Simulation summary

## monoclinic Sr₃Sn₂As₄ [P2₁/c, No. 14]
r²SCAN+rVV10 shifted to the HSE06 gap results
refractive index in the long-wavelength limit: 3.15
high-frequency dielectric constant ε∞: 9.91
optical constant n at 589 nm: 3.94
Δn (long-wavelength limit): 0.154
Δn at 589 nm: 0.467
photon energy at which the direct absorption coefficient reaches 1 μm⁻¹: 1.67 eV

## monoclinic CaAgScS₃ [P2₁/m, No. 11]
DFT-r2SCAN results
mean atoms-in-molecules (AIM) charge on Ag: 0.21 e
mean atoms-in-molecules (AIM) charge on Ca: 1.55 e
mean atoms-in-molecules (AIM) charge on Sc: 1.87 e
mean atoms-in-molecules (AIM) charge on S: -1.21 e

## trigonal TlMnNpCl₆ [P3̄1c, No. 163]
r²SCAN+U results
cell volume per atom: 31.8 Å3/atom

## tetragonal Co₄Pt₅ [I4/mmm, No. 139]
DFT-r2SCAN results
volume-specific absorption cross-section σ_abs/V of a small sphere in H₂O (400–700 nm): 12 μm²/μm³
volume-specific absorption cross-section σ_abs/V of a small sphere in H₂O (700–1350 nm): 2.5 μm²/μm³

## orthorhombic K₃Fe₅F₁₅ [Pbam, No. 55]
r²SCAN+U results
formation enthalpy: -2.75 eV/atom

## La6Co2Ru [C2/m]
DFT-r2SCAN results
bulk resistivity times mean free path along the axis where the product is largest: 34.5 ×10⁻¹⁶ Ω m²

## Sc3AgN [Imma]
DFT-r2SCAN results
zz component of the Ag electric-field-gradient tensor in its principal axis system: -4.91 ×10²¹ V/m²
η of the EFG at Ag: 0.04
zz component of the N electric-field-gradient tensor in its principal axis system: -0.17 ×10²¹ V/m²
η of the EFG at N: 0.93
N quadrupolar coupling constant CQ (absolute value): 0.085 MHz
highest zero-field quadrupole resonance frequency of the N nuclei: 0.084 MHz

## Yb(SeO3)Cl [Pnma]
DFT-r2SCAN results
magnetic moment per atom: 0.00 μ_B/atom

## orthorhombic Mg₅Rh₂Au [Pbam, No. 55]
DFT-r2SCAN results
N(EF) including spin-orbit coupling: 0.47 per eV per atom

## Ti₂Cr₂AlC₃ MAX phase
DFT-r2SCAN results
PDOS(EF) of titanium 3d orbitals per eV per atom of Ti: 0.17
PDOS(EF) of chromium 3d orbitals per eV per atom of Cr: 0.44
PDOS(EF) of aluminum 3p orbitals per eV per atom of Al: 0.12
PDOS(EF) of carbon 2p orbitals per eV per atom of C: 0.073

## Ga2V2O7 [C2/c]
r²SCAN+U results
Weiss temperature θW: 298 K

## NiSnTe [Pmn21]
DFT-r2SCAN results
CIE L*: 81
a* value: 4
color parameter b*: 1
C*: 4